DFT results

Ti3Co5Al2 (space group P4/mmm), (110) surface, 4.1 Å film
functional: r²SCAN+rVV10
remark: doubtful: it includes the strain energy of another functional's geometry
surface energy: 2.5 J/m²

hafnium zirconium carbide Hf3Zr2C5 (space group I4/mmm), (110) slab, 9.3 Å thick
functional: r²SCAN+SOC
remark: doubtful: it includes the strain energy of another functional's geometry
surface energy: 1.8 J/m²

InGa4As4Sb (space group Cm), (010) slab, 4.1 Å thick
functional: LDA
remark: doubtful: it includes the strain energy of another functional's geometry
surface energy: 0.6 J/m²

Pb4SnS2Se3 (space group Cm), (010) surface, 4.2 Å film
functional: TM
remark: doubtful: it includes the strain energy of another functional's geometry
surface energy: 0.3 J/m²

rubidium potassium sodium arsenide RbK3Na2As2 (space group P3m1), (11-20) slab, 13.3 Å thick
functional: r²SCAN+rVV10
surface energy: 0.4 J/m²

Ba2SnBi2 intermetallic (space group P4/mbm), (100) slab, 12.6 Å thick
functional: r²SCAN
remark: doubtful: the reference from which the result counts may be unsound
surface energy: 0.4 J/m²

TiNi4Al5 intermetallic (space group P4/mmm), (110) slab, 8.0 Å thick
functional: r²SCAN+rVV10
remark: doubtful: it includes the strain energy of another functional's geometry
surface energy: 2.0 J/m²

Ta2Nb2Ru intermetallic (space group I4/mmm), (001) slab, 16.3 Å thick
functional: LDA
remark: doubtful: it includes the strain energy of another functional's geometry
surface energy: 3.5 J/m²

Fr2TlAlF6 (space group Fm-3m), (110) surface, 9.6 Å film
functional: PET-MAD-S 1.6 (machine-learned potential)
surface energy: 0.3 J/m²

PtNi3Al6 intermetallic (space group P3m1), (11-20) slab, 8.1 Å thick
functional: HISS
remark: doubtful: it includes the strain energy of another functional's geometry
surface energy: 1.9 J/m²

TiNi2CuAl2 intermetallic (space group Amm2), (010) slab, 6.3 Å thick
functional: LDA
remark: doubtful: it includes the strain energy of another functional's geometry
surface energy: 1.9 J/m²

CaO3 (space group Aea2), (100) surface, 11.3 Å film
functional: optB88-vdW
remark: doubtful: it includes the strain energy of another functional's geometry
surface energy: 0.8 J/m²

cesium hexafluoroaurate (space group R-3m), (11-20) slab, 12.1 Å thick
functional: PBEsol+D3
surface energy: 0.2 J/m²

Zn5Se3Te2 (space group R3m), (11-20) slab, 8.2 Å thick
functional: r²SCAN+SOC
remark: doubtful: it includes the strain energy of another functional's geometry
surface energy: 0.3 J/m²

scandium bismuth selenide Sc6BiSe3 (space group P21/m), (100) slab, 10.0 Å thick
functional: PBEsol
surface energy: 1.0 J/m²

hafnium antimonide Hf3Sb (space group I-4), (110) slab, 15.7 Å thick
functional: HSE03
remark: doubtful: it includes the strain energy of another functional's geometry
surface energy: 1.5 J/m²